Simulation summary

gas-phase reaction Rh(iPr-amd)(C2H4)2 + NH3 → Rh(NH2)(C2H4)2 + HiPr-amd, iPr-amd: N,N'-diisopropylacetamidinato; transition-state theory on ωB97M-V//PBE0-D3(BJ) (remark: not checked against measurements; the saddle lies below the separated products; the barrier from the reactants' complex may be much higher); decadic logarithm of the rate per molecule (s⁻¹) at T = 200 °C with 100 Pa of the co-reactant -3.7; decadic logarithm of the rate per molecule (s⁻¹) at T = 300 °C with 100 Pa of the co-reactant -1.3; decadic logarithm of the rate per molecule (s⁻¹) at T = 400 °C with 100 Pa of the co-reactant 0.3
gas-phase reaction Zr(NEt2)4 + H2O → Zr(NEt2)3(OH) + HNEt2; transition-state theory on r²SCAN-D4//PBE0-D3(BJ) (remark: not checked against measurements; the reactants first form a complex; the barrier from the reactants' complex may be much higher); decadic logarithm of the rate per molecule (s⁻¹) at T = 200 °C with 100 Pa of the co-reactant 3.5; decadic logarithm of the rate per molecule (s⁻¹) at T = 300 °C with 100 Pa of the co-reactant 3.1; decadic logarithm of the rate per molecule (s⁻¹) at T = 400 °C with 100 Pa of the co-reactant 2.9
the gas-phase reaction AsEt3 + HF → AsEt2F + C2H6; transition-state theory on r²SCAN-D4//PBE0-D3(BJ) (remark: not checked against measurements; the barrier from the reactants' complex may be much higher); decadic logarithm of the rate per molecule (s⁻¹) at T = 200 °C with 100 Pa of the co-reactant -16.7; decadic logarithm of the rate per molecule (s⁻¹) at T = 300 °C with 100 Pa of the co-reactant -13.2; decadic logarithm of the rate per molecule (s⁻¹) at T = 400 °C with 100 Pa of the co-reactant -10.8
gas-phase reaction AlH3 + H2O → AlH2(OH) + H2; transition-state theory on r²SCAN-D4//PBE0-D3(BJ) (remark: not checked against measurements; the reactants first form a complex; the barrier from the reactants' complex may be much higher; at the collision or kT/h limit); decadic logarithm of the rate per molecule (s⁻¹) at T = 200 °C with 100 Pa of the co-reactant 7.1; decadic logarithm of the rate per molecule (s⁻¹) at T = 300 °C with 100 Pa of the co-reactant 7.0